Simulation summary

Within r2SCAN+rVV10, hexagonal lanthanum (0001) covered by molybdenum (111) is found to have a work of separation of 2.98 J/m², a shortest distance across of 2.60 Å and a contact potential of 0.580 eV.
molybdenum diselenide (0001) covered by barium iodide (001) was studied in r2SCAN+rVV10, where its work of separation equals 0.248 J/m², its shortest distance across equals 3.47 Å and its interface dipole equals 0.285 eV.
Within r2SCAN+rVV10, gallium antimonide (100) covered by barium oxide (100) is found to have a work of separation of 0.841 J/m², a shortest distance across of 1.89 Å and an interface dipole of -3.21 eV.
cobalt aluminide (111) covered by lithium (110), lattice match 4 was studied in r2SCAN+rVV10, where its work of separation equals 2.47 J/m², its shortest distance across equals 2.38 Å and its contact potential equals -1.23 eV.
magnesium niobate (100) covered by NbRu (111) was studied in r2SCAN+rVV10 (remark: this method failed a lab check: work of separation), where its work of separation equals 1.83 J/m².
tin selenide (100) (Pnma) covered by BaMg<sub>2</sub>Bi<sub>2</sub> (10-11) was studied in r2SCAN+rVV10, where its work of separation equals 0.550 J/m², its shortest distance across equals 2.69 Å and its interface dipole equals -0.282 eV.
Within r2SCAN+rVV10, ruthenium (10-10) covered by hafnium digermanide (010) is found to have a work of separation of 4.53 J/m², a shortest distance across of 2.54 Å and a contact potential of -0.980 eV.
Within r2SCAN+rVV10 with HSE06 band edges, SrCaSi (001) contacted by aluminum (111) (remark: this method failed a lab check: a barrier's change between two metals on one substrate) is found to have an electron barrier of 0.594 eV and a hole barrier of 0.248 eV.
barium selenide (100) with a bismuth oxyfluoride (001) overlayer was studied in r2SCAN+rVV10 with HSE06 band edges, where its valence offset (film less substrate) equals -2.60 eV and its conduction offset (film less substrate) equals -1.07 eV.
P21/m TiS3(001) on I-42m Cu2CdSiTe4(110) was studied in r2SCAN+rVV10, where its work of separation equals 0.301 J/m², its shortest distance across equals 2.23 Å and its interface dipole equals 0.0212 eV.
Within r2SCAN+rVV10, barium oxide (100) covered by beryllium telluride (110) is found to have a work of separation of 0.249 J/m², a shortest distance across of 3.70 Å and an interface dipole of 0.339 eV.
Within r²SCAN, Mo<sub>5</sub>As<sub>4</sub> in I4/m (anion: As) is found to have an energy of hydrolysis to AsH3 of 0.18 eV per H₂O.
Within r2SCAN+rVV10 with HSE06 band edges, Pm-3m Mg3NF3(100) on Fd-3m Ge(100), fit 4 is found to have a valence offset (film less substrate) of -3.30 eV and a conduction offset (film less substrate) of 1.51 eV.
Rh<sub>2</sub>Ge on a gallium arsenide (001) substrate was studied in r2SCAN with HSE06 band edges (remark: this method failed a lab check: a barrier's change between two contacts on one III–V crystal; this method failed a lab check: a barrier's change between two nitrides or other such compounds on Si or Ge), where its electron barrier equals 0.687 eV and its hole barrier equals 0.539 eV.
Within r2SCAN+rVV10, titanium monosilicide (001) covered by Pd<sub>7</sub>Se<sub>2</sub> (001) is found to have a work of separation of 3.63 J/m², a shortest distance across of 2.25 Å and a contact potential of 0.936 eV.
Ba<sub>2</sub>ZnN<sub>2</sub> (001) covered by lanthanum bismuthide (100) was studied in r2SCAN+rVV10 (remark: this method failed a lab check: work of separation), where its work of separation equals 0.738 J/m².
dimolybdenum carbide (101) covered by titanium aluminide (110) was studied in r2SCAN+rVV10, where its work of separation equals 3.78 J/m², its shortest distance across equals 2.04 Å and its contact potential equals -0.152 eV.
Within r2SCAN+rVV10, rhodium silicide (110) covered by SrHg (110) is found to have a work of separation of 1.98 J/m², a shortest distance across of 2.80 Å and a contact potential of -2.14 eV.
monolayer BiOCl on MoSi2(110) was studied in r2SCAN+rVV10 with HSE06 band edges (remark: this method failed a lab check: a barrier's change between two contacts, against spectra), where its electron barrier equals -0.447 eV and its hole barrier equals 3.98 eV.
Fm-3m Au(100) on Pnma TaVO5(100) was studied in r2SCAN+rVV10 with HSE06 band edges (remark: this method failed a lab check: a barrier's change between two metals on one substrate), where its electron barrier equals 0.0217 eV and its hole barrier equals 3.48 eV.
I41/amd TaBO4(110) on P-31m SrSb2O6(11-20) was studied in r2SCAN+rVV10 with HSE06 band edges, where its valence offset (film less substrate) equals 0.435 eV and its conduction offset (film less substrate) equals 0.873 eV.
Within r2SCAN+rVV10 with HSE06 band edges, tetragonal germanium dioxide (100) contacted by niobium diselenide (0001) (remark: this method failed a lab check: a barrier's change between two metals on one substrate) is found to have an electron barrier of 0.118 eV and a hole barrier of 3.63 eV.
praseodymium oxyiodide (001) covered by δ-NbN (100) was studied in r2SCAN+rVV10, where its shortest distance across equals 3.37 Å and its interface dipole equals 0.109 eV.
Within r2SCAN+rVV10 with HSE06 band edges, lead polonide (111) with an aluminum phosphate (0001) overlayer is found to have a valence offset (film less substrate) of -4.38 eV and a conduction offset (film less substrate) of 3.32 eV.